Simulation summary

At the PET-MAD-S 1.6 (machine-learned potential) level, PdNiSi2 in Pmn2_1, #31 (-1% biaxial strain in the (010) plane) shows a volume of 13.3 Å³ per atom. At the DFT (PBE) level, o-hafnium oxide in Pca2_1, #29 shows an electron band mass of 1.92 m0.